First-principles data

Task: estimate the r2SCAN result for BeZrTa2N4 (P2/m).
Answer: formation energy -1.35 eV/atom

Q: What does r2SCAN give for Ti5In2B8 (P-3m1)?
A: The formation energy is -0.90 eV/atom.

Q: What does r2SCAN+rVV10 give for Hf2CuPb (P4/nmm)?
A: The formation energy is -0.03 eV/atom.

Task: estimate the r2SCAN+rVV10 result for Li3SbAs2O9 (P-3).
Answer: formation energy -1.79 eV/atom